DFT results

formula & symmetry & case & theory & remark & result \\
\hline
SiH3N(CH3)2* → SiH2N(CH3)2* + H* step on Si-terminated CoSi2(111) at a PF3 precoverage of 1.8 nm⁻² & - & 1.12 nm² cell & optB88-vdW//rev-vdW-DF2 & the same calculation in rev-vdW-DF2 missed its lab check on clean surfaces' barriers & forward activation barrier from the adsorbed reactant 0.56 eV \\
I-doped wurtzite CdS (P6₃mc) with I on 2.78% of the S sites (5.5×10²⁰ cm⁻³) & - & periodic array of neutral dopants, at the undoped r2SCAN+rVV10 lattice, no spin-orbit coupling & r2SCAN & not checked against measurements & Fermi level relative to the conduction band minimum 0.943 eV \\
a-GaZnO (Ga:Zn = 1:1) & - & O atom (bonded to 2 Ga and 1 Zn; 3.08 Å from the defect) at an O vacancy (charge 0; the missing O was bonded to 2 Ga and 1 Zn; nearest metals Ga at 1.5 Å, Ga at 1.7 Å, Zn at 2.5 Å, Ga at 3.5 Å and Ga at 3.8 Å) & r2SCAN & such values missed their lab check; a learned potential made the glass & C_Q(¹⁷O) 4.82 MHz; quadrupolar asymmetry parameter η_Q 0.54 \\
the gas-phase oxidative addition MoBr4 + CH4 → MoH(CH3)Br4 & - & - & PW6B95-D3(BJ)//ωB97X-D3(BJ) & the same calculation in ωB97M-V missed its lab check on activation energies & enthalpy of activation at 298 K (singlet pathway, from separated reactants) 208.3 kJ mol⁻¹ \\
InN (space group P63mc) doped with 2.0×10²¹ cm⁻³ Ge (6.25% of the In sublattice) & - & periodic array of neutral dopants, at the undoped r2SCAN lattice, no spin-orbit coupling & HSE06 on r2SCAN geometries & not checked against measurements & Fermi level relative to the conduction band minimum 2.166 eV \\
elementary step CH3CCH* → CH2CCH* + H* on the Al/Cu-terminated θ-CuAl2(101) surface & - & - & r2SCAN+rVV10//rev-vdW-DF2 & the same calculation in rev-vdW-DF2 missed its lab check & forward activation barrier from the adsorbed reactant 1.59 eV; energy of the activated complex relative to the reactant in the gas phase -0.54 eV \\
InGaZnO4 (amorphous, surface OH: 6.9 nm⁻²) & - & band of the Al-O stretch of OH bonded to Al and In (mixed with the symmetric Al-C stretch of CH3 bonded to Al; 2 modes per cell) at the reacting site after the step O-H* + AlMe3 → O-AlMe2* + CH4, 1.2 nm² cell & PBEsol & one small patch, and a learned potential made the glass; the product may have lower forms & average length of the stretching bonds 1.865 Å \\
LiTaO3 & R3c & cleavage through a sheet of interstitial H in the (01-12) plane, LiNbO3-type structure, 7.12 H per nm² or 2 per primitive cell of the plane, neutral cell, cut between atomic planes 1.03 Å apart, with Li outermost on one side and O on the other & r2SCAN & - & decohesion stress at 0.25 Å opening without atomic relaxation 14.4 GPa; decohesion stress at 0.45 Å opening without atomic relaxation 17.2 GPa; decohesion stress at 0.65 Å opening without atomic relaxation 16.4 GPa; decohesion stress at 0.9 Å opening without atomic relaxation 13.7 GPa; decohesion stress at 1.4 Å opening without atomic relaxation 7.93 GPa; decohesion stress at 2.2 Å opening without atomic relaxation 2.76 GPa \\
near-interface V_O, monoclinic HfO2(001) on amorphous SiO2 & - & 2.2 Å into the amorphous SiO2 from interface 1, total charge 0, reaction: among the atoms of Si-Si + NH3, a step that breaks Si-Si and N-H and forms Hf-O, Hf-N, Hf-O, Si-O and Si-H & r2SCAN & one path at one site in one model; a more direct path may be much lower; not checked against measurements & ΔE_TS vs. neutral site + NH3(g) 0.36 eV \\
clean InAs(110) surface & - & reaction SiH4(g) → SiH3* + H* (dissociative adsorption; SiH3 goes to the As atom and H to the In atom) at two bonded surface atoms (bare In and bare As), 1.57 nm² cell & transition-state theory on ωB97M-V//r2SCAN+rVV10 & r2SCAN+rVV10 missed its lab check on barriers & log10 of the gas-surface reaction rate in s⁻¹ per free site at a reactant gas pressure of 1 Torr and 400 °C -6.0; log10 of the gas-surface reaction rate in s⁻¹ per free site at a reactant gas pressure of 1 Torr and 550 °C -4.3; log10 of the gas-surface reaction rate in s⁻¹ per free site at a reactant gas pressure of 1 Torr and 700 °C -3.2; base-10 logarithm of the rate constant (s⁻¹) at 400 °C, with the adsorbed state as the initial state 0.8; base-10 logarithm of the rate constant (s⁻¹) at 550 °C, with the adsorbed state as the initial state 2.7; base-10 logarithm of the rate constant (s⁻¹) at 700 °C, with the adsorbed state as the initial state 4.1 \\
Σ5 (210)[001] symmetric tilt coincidence-site-lattice boundary in CsCl-type RuAl with Cu occupying the Ru site & - & one solute atom per 1.19 nm² & r2SCAN & not checked against measurements & solute segregation energy to the energetically preferred site from a substitutional site in bulk RuAl (negative if bound) 0.05 eV \\
the transition state of the gas-phase protolysis SiH2Cl2 + CH3CH2OH → SiHCl2OCH2CH3 + H2 & - & singlet path & ωB97X-D3(BJ) & - & magnitude of the imaginary vibrational frequency 1338 cm-1; additional inter-reactant Si–H bond distance 1.90 Å; Si–H Mayer BO (additional inter-reactant bond) 0.18; Hirshfeld charge of the first reactant fragment -0.18 e \\
step SiI3OH* → SiI3* + OH* on the tetragonal polymorph of MoSi2, (110) facet, Mo/Si-terminated & - & - & harmonic transition-state theory on optB88-vdW//rev-vdW-DF2 & the same calculation in rev-vdW-DF2 missed its lab check on barriers & log10 k_fwd (s⁻¹) at 200 °C -0.2; log10 k_fwd (s⁻¹) at 300 °C 2.1; log10 k_fwd (s⁻¹) at 400 °C 3.7; lg(k_rev/s⁻¹) at 300 °C, site-normalised, unit coverages 3.1; log10 γ at 300 °C, γ = reaction probability per gas-surface collision 0.0 \\
alpha-quartz GeO2 & P3121 & Ti on Ge's site, net spin 1 μB at charge +1 and 0 μB at charge 0 & DD-r2SCAN & the same atoms are lower as another defect; such values missed their lab check & Franck–Condon relaxation energy in charge state +1 after a vertical transition from charge state 0 1.34 eV; Huang–Rhys factor in charge state +1, starting from the geometry of charge state 0 35; effective phonon energy at charge +1, +1/0 configuration coordinate 34 meV; Franck–Condon relaxation energy in charge state 0 after a vertical transition from charge state +1 1.63 eV; Huang–Rhys factor in charge state 0, starting from the geometry of charge state +1 33; effective phonon energy at charge 0, +1/0 configuration coordinate 44 meV \\
the reaction cyclo[CH(O)CHCHCH2CHCH]* → cyclo[CH(O)CHCHCHCHCH]* + H* on Rh(100) & - & - & harmonic transition-state theory on r2SCAN+rVV10//rev-vdW-DF2 & the same calculation in rev-vdW-DF2 missed its lab check on barriers & log10 k_fwd (s⁻¹) at 200 °C 9.5; log10 k_fwd (s⁻¹) at 300 °C 10.2; log10 k_fwd (s⁻¹) at 400 °C 10.7; lg(k_rev/s⁻¹) at 300 °C, site-normalised, unit coverages 3.5 \\
cubic In2O3 & - & Pt(In), S6-symmetric In site, charge +2, 1 unpaired electron, no free-carrier scattering, 1e20 defects/cm³ & HSE06 (partly with r2SCAN force constants) + T-matrix and Boltzmann transport & the same calculation in r2SCAN missed its lab check on dopants that give free carriers; the defect's scattering is probably a little low; leaves out scattering by the defect's spin or reorientation & reduction in lattice thermal conductivity at 300 K 9.6 %; increase in inverse thermal conductivity at 300 K 8.3 m K/kW \\
low quartz (SiO2) & - & (Zr(Si) + Zr(Si)) complex, net spin 0 μB at charge 0 and 1 μB at charge -1, in a metastable form at charge -1 & DD-r2SCAN & the same atoms are lower as another defect; the pair isn't bound at some charges; one vibration describes it poorly; such values missed their lab check & Huang–Rhys factor in charge state 0, starting from the geometry of charge state -1 85; effective phonon energy at charge 0, 0/-1 configuration coordinate 14 meV; Huang–Rhys factor in charge state -1, starting from the geometry of charge state 0 66; effective phonon energy at charge -1, 0/-1 configuration coordinate 18 meV; FWHM at 0 K of the luminescence from hole capture by a centre of charge -1 0.54 eV \\
isolated slab with 6 metal-atom layers built from bulk antipolar Pbca Hf0.5Zr0.5O2 in the (100) orientation & - & indexed on a 10.0 × 5.2 × 5.1 Å cell, Hf and Zr in alternate planes, with 1 HCl taken up on each face per 27 Å² cell & one-shot HSE06 on r2SCAN+rVV10 orbitals and geometries & not checked against measurements; sensitive to the arrangement of H; the k-mesh can miss a band edge & χ (bulk CBM, two-surface average) 3.42 eV \\
SiCl4 adsorbed on Si-terminated IrSi(011) (axes b < a < c) with 19.1 Ir per nm² adsorbed beforehand & - & 1.57 nm² cell & rev-vdW-DF2 & this method missed its lab check on clean surfaces; the surface itself rearranges & adsorption energy E_ads (negative = bound) -0.65 eV \\
the aqueous cleavage of the Sn-N bond of SnF3-NHSn(OH)3 (a cluster model of the oxidised surface of a nitride of Sn) by H2O2 (keeping its O-O bond) & - & 3 further explicit waters, etchant at 1 mol/L, a path on which the metal first binds the new group & LC-ωPBE-D3(BJ)/SMD//B3LYP-D4 & this method missed its lab check; the metal has fewer neighbors than in many solids, so may react far more easily than its film; the metal may hold too few waters; ωB97M-V's barriers on metals are below measured ones; forms with a further bridge, which can be much lower, were left out & Gibbs free energy barrier at 25 °C (largest rise from the reactants or any preceding minimum) 88.6 kJ mol⁻¹; base-10 logarithm of the per-bond Eyring rate in s⁻¹ at 25 °C and an etchant concentration of 1 mol L⁻¹ -2.7 \\
the gas-phase reaction CoCl2(PH3) → CoCl2 + PH3 & - & - & ωB97M-V//PBE0-D3(BJ) & this method missed its lab check & ΔG (500 K, 1 bar) -2 kJ mol⁻¹; ΔG (700 K, 1 bar) -27 kJ mol⁻¹ \\
amorphous Ga-Zn oxide (Ga:Zn = 5:1) & - & Ga atom (bonded to 4 O; 3.97 Å from the defect) at interstitial H (charge -1; as a hydroxyl; nearest metals Ga at 2.5 Å, Zn at 2.6 Å, Ga at 2.7 Å, Zn at 2.8 Å and Ga at 3.0 Å) & r2SCAN & such values missed their lab check; a learned potential made the glass; metals trap two of the electrons & ⁷¹Ga quadrupolar coupling constant C_Q 28.8 MHz; quadrupolar asymmetry parameter η_Q 0.47 \\
the aqueous conversion of [Cr(C2H8NO)(OH)(H2O)4]³⁺ (octahedral, quartet, ligand bound by 1 alcohol OH, protonated at amine N and coordinated alcohol O) to [Cr(C2H7NO)(H2O)5]³⁺ (octahedral, quartet, ligand bound by 1 alcohol O, protonated at amine N) & - & balanced by liquid water; ligand, in any protonation state: ethanolamine & r2SCAN-D4/SMD//B3LYP-D4 with no outer waters & not checked against measurements & Gibbs energy change under standard-state conditions at 25 °C -4.2 kJ mol⁻¹ \\
InP (space group F-43m) doped with 6.1×10²⁰ cm⁻³ Hf occupying 3.12% of the In sublattice & - & periodic array of neutral dopants, at the undoped r2SCAN+rVV10 lattice, no spin-orbit coupling & r2SCAN & not checked against measurements; dopant states pin the Fermi level, so the carrier count is an estimate & centroid of the minority-spin Hf d resonance in the conduction band, measured from the valence band maximum 2.17 eV; E_min − E_VBM of the minority-spin Hf d level in the conduction band 2.00 eV; upper edge of the minority-spin Hf d resonance in the conduction band relative to the VBM 2.60 eV; occupancy f of the Hf-d level in the CB (minority spin) 0.0 %; percentage of the minority-spin Hf d level in the conduction band residing on the Hf atom 38 % \\
HCOOH* dissociation into HCO* and OH* on Br-precovered Mo(321) (6.3 Br/nm²) & - & 1.11 nm² cell & r2SCAN+rVV10//rev-vdW-DF2 & the same calculation in rev-vdW-DF2 missed its lab check on clean surfaces' barriers; any barrier to entering the layer is left out & energy of the activated complex relative to the reactant in the gas phase -0.99 eV \\
gas-phase ligand exchange between Ta(CH3O)5 and Si2H6 to form TaH(CH3O)4 and CH3OSiH2SiH3 & - & - & transition-state theory with Eckart tunneling on ωB97M-V//ωB97X-D3(BJ) & not checked against measurements & decadic logarithm of the reaction rate constant in cm³ per molecule per second at 100 °C in the high-pressure limit -19.8; decadic logarithm of the reaction rate constant in cm³ per molecule per second at 200 °C in the high-pressure limit -18.9; decadic logarithm of the reaction rate constant in cm³ per molecule per second at 300 °C in the high-pressure limit -18.4; decadic logarithm of the reaction rate constant in cm³ per molecule per second at 400 °C in the high-pressure limit -17.9 \\
monoclinic ZrO2 & - & (O(i) + Hf(Zr)) complex, charge -1, spin 1/2, about C1 symmetry, nucleus: Zr with 8 O at 2.06 to 2.37 Å, 2.35 Å from the atom with the most spin & PBEsol on HSE06 geometries & this charge is never the stable one & quadrupolar coupling constant of ⁹¹Zr -31.8 MHz; ∫(ρ↑ − ρ↓) dV over the atom's Voronoi cell -0.004 electrons \\
ZnF2 (110) with one ZnF2 unit added & - & ligand transfer F* + SiCl4 → Cl* + SiFCl3, which hands Cl to the added Zn atom (originally bonded to 5 F), 1.65 nm² cell & HSE06-D3(BJ)//r2SCAN+rVV10 & not checked against measurements; the product has a lower form & reaction energy ΔE = E(separated products) − E(separated reactants) -0.69 eV; E_des(product) 0.77 eV \\
wz-GaN:Ca,Ge with 12.5% Ca and 12.5% Ge as percentages of all cation sites & - & stress-free, one quasi-random Ga36Ca6Ge6N48 cell & HSE06 & not checked against measurements & ε_11^S (static, ⊥ c) 10.06; static relative permittivity ε_r along c at constant strain 10.84 \\
ordered AlSb0.5As0.5 & P-4m2 & H(As), an ordered alloy & DD-RSH-CAM & a charge may not be stable; a further charge may be stable & lowest stable net charge -2 e \\
Al2O3 layer on the (001) surface of silicon & - & added P atom (bonded to 2 Si at 2.23 to 2.24 Å and 1 Al at 2.64 Å; 0.5 Å into the Si from the interface) at a Si dangling bond (backed by two Si and one O) with P in place of the Si (charge -2; 0.5 Å into the Si from the interface) in a stack & r2SCAN ΔSCF on HSE06 geometries & atoms' shifts narrowly missed their lab check; one small model of the interface; includes a wider rearrangement of the stack; the defect has rebonded away from its first site & P 2p3/2 peak position in binding energy (zero at the Si VBM, one-point experimental calibration) 126.94 eV \\
reactant-side complex in the gas-phase protolytic ligand exchange In(CH3)3 + CH3CH(CH3)OH → In(CH3CH(CH3)O)(CH3)2 + CH4 & - & singlet & PW6B95-D3(BJ)//ωB97X-D3(BJ) & not checked against measurements & H − H(separated reactants) at 298 K -46.6 kJ mol⁻¹ \\